Compound & System & Theory & Remark & Net N growth per cycle (100 °C) [atoms/nm²] & Net Ti growth per cycle (100 °C) [atoms/nm²] & Net N growth per cycle (200 °C) [atoms/nm²] & Net Ti growth per cycle (200 °C) [atoms/nm²] \\
\hline
thermal ALD of TiN on N/Ti-terminated TiN(100) from Ti(N(CH3)2)3Cp, then NH3, then H2 & doses: 10 Pa for 2 s then 100 Pa for 10 s then 100 Pa for 10 s, with 5 s purges & a mean-field microkinetic model on r²SCAN+rVV10//rev-vdW-DF2 (worse than guessing on published processes) & this model missed its lab check; the model lacks some of a nitride's states, so a lack of growth may be false; growth from the precursor alone may be false; the model has no sink for the precursor's carbon, so any that stays limits growth; no growth of TiN; that may be false, as this functional puts deposition too far uphill & 0.00 & 0.00 & 0.00 & 0.00 \\